First-principles data

PBEsol run on MgFePd6 (I4mm) finished: electronic DOS in a window of about ±0.2 eV centered on the Fermi energy = 0.912 states/eV per atom, spin polarization around the Fermi energy = -27.87 %, maximum local spin moment = 3.235 Bohr magnetons
PBEsol run on TiNb₂Ru₄Al (R-3m), -1% biaxial strain in the (0001) plane finished: electronic DOS in a window of about ±0.2 eV centered on the Fermi energy = 0.367 states/eV per atom, strain energy per atom = 3.696 meV atom⁻¹, mean biaxial stress (tension positive) = -4.240 GPa